Calculated properties

| Compound | Space group | System | Theory | Result |
|---|---|---|---|---|
| zinc-blende InP | F-43m | +3% biaxial strain in the (001) plane | Vashishta (force field) | strain energy per atom 12.32 meV atom⁻¹; mean biaxial stress (tension positive) 2.315 GPa |
| Ba₂AlTaO₆ | P4/mmm | - | AM05 | enthalpy of formation -3.17 eV atom⁻¹ |